Calculated properties

Ni2GeSi (Pmc21, no. 26) / DFT (PBEsol) / lattice constant a 3.423 Å / lattice constant b 5.630 Å / lattice constant c 5.178 Å / density 7.260 g/cm³ / mean distance to the nearest neighbour 2.292 Å / shortest distance between two atoms 2.268 Å
Ga2AlN2P (P3m1) / DFT (PBEsol) / lattice constant a 3.358 Å / lattice constant c 16.79 Å
Sn2Ge6S3Se5, sheet / DFT (PBE) / lattice constant a 3.939 Å / lattice constant b 8.754 Å / mean distance to the nearest neighbour 2.531 Å / height between the outermost atoms 8.478 Å / mean distance from Sn to its 3 nearest neighbours 2.744 Å
MgZn3O4 (Amm2, no. 38), point defect N_{O} (next to 1 Mg and 3 Zn), 1 out of 16 / DFT-LDA / lattice constant a 3.243 Å / lattice constant b 7.693 Å / lattice constant c 7.675 Å / mean distance from the doped site to its 4 nearest neighbours 1.940 Å / change in volume per atom 0.083 %
beta-Si3N4 (P63/m, no. 176), point defect O_{N} (site 2 of 2), 1 out of 16 / DFT (PBEsol) / lattice constant a 7.649 Å / lattice constant c 2.924 Å / mean distance from the doped site to its 3 nearest neighbours 1.813 Å / change in volume per atom 0.963 %
SnGeSi10 (Cm, no. 8) / DFT (r2SCAN) / lattice constant a 14.56 Å / lattice constant b 3.905 Å / lattice constant c 9.372 Å
Al2Cu (P-3m1, no. 164) / DFT (r2SCAN) / lattice constant a 2.824 Å / lattice constant c 6.191 Å
Ga3PAs2 (P3m1, no. 156), +0.5% biaxial strain in the (0001) plane ({111} of the parent cubic lattice) / DFT (PBE) / lattice constant a 4.025 Å / lattice constant c 9.790 Å